Crystal; Symmetry; System; Functional; Remark; Result
MoKO₃F; Pnma; window: 120 400; PBEsol; -; "wavenumber of the most intense Raman band in the 120–400 cm⁻¹ region 200 1/cm; absolute Raman efficiency of the dominant line in the 120–400 cm⁻¹ window 348.4 10⁻⁹ per cm and steradian; total Raman scattering efficiency in the 120–400 cm⁻¹ range (excluding LO modes) 842.5 10⁻⁹ per cm and steradian; integrated intensity of the strongest Raman peak between 120 and 400 cm⁻¹ relative to the whole spectrum 15 %; highest Γ-point phonon frequency without LO–TO splitting 972 1/cm"
Ca5MgTi6O18; P3; window: 120 400; r2SCAN; -; "wavenumber of the most intense Raman band in the 120–400 cm⁻¹ region 329 1/cm; absolute Raman efficiency of the dominant line in the 120–400 cm⁻¹ window 140.2 10⁻⁹ per cm and steradian; total Raman scattering efficiency in the 120–400 cm⁻¹ range (excluding LO modes) 561.1 10⁻⁹ per cm and steradian; integrated intensity of the strongest Raman peak between 120 and 400 cm⁻¹ relative to the whole spectrum 14 %; highest Γ-point phonon frequency without LO–TO splitting 772 1/cm"
Li₂MoO₆Te; R3; -; r2SCAN+rVV10; with a line 99% as strong at 139 cm⁻¹; wavenumber of the most intense Raman band in the 120–400 cm⁻¹ region 243 1/cm
Rb₃Ta₃O₁₂B₂; P6̄2m; -; r2SCAN; with a line 83% as strong at 164 cm⁻¹; wavenumber of the most intense Raman band in the 120–400 cm⁻¹ region 282 1/cm
MgCs₂Br₄; Pnma; window: 120 400; r2SCAN; -; "wavenumber of the most intense Raman band in the 120–400 cm⁻¹ region 165 1/cm; absolute Raman efficiency of the dominant line in the 120–400 cm⁻¹ window 50.3 10⁻⁹ per cm and steradian; total Raman scattering efficiency in the 120–400 cm⁻¹ range (excluding LO modes) 53.0 10⁻⁹ per cm and steradian; integrated intensity of the strongest Raman peak between 120 and 400 cm⁻¹ relative to the whole spectrum 49 %; highest Γ-point phonon frequency without LO–TO splitting 328 1/cm"
α-RbN₃; -; -; r2SCAN+rVV10; with a line 96% as strong at 144 cm⁻¹; wavenumber of the most intense Raman band in the 120–400 cm⁻¹ region 172 1/cm
TaLaO₄; C2/c; -; r2SCAN; with a line 86% as strong at 311 cm⁻¹; wavenumber of the most intense Raman band in the 120–400 cm⁻¹ region 335 1/cm
SnP₂O₄F₅; P4/nnc; window: 120 400; r2SCAN+rVV10; -; "wavenumber of the most intense Raman band in the 120–400 cm⁻¹ region 153 1/cm; absolute Raman efficiency of the dominant line in the 120–400 cm⁻¹ window 46.6 10⁻⁹ per cm and steradian; total Raman scattering efficiency in the 120–400 cm⁻¹ range (excluding LO modes) 108.0 10⁻⁹ per cm and steradian; integrated intensity of the strongest Raman peak between 120 and 400 cm⁻¹ relative to the whole spectrum 19 %; highest Γ-point phonon frequency without LO–TO splitting 1211 1/cm"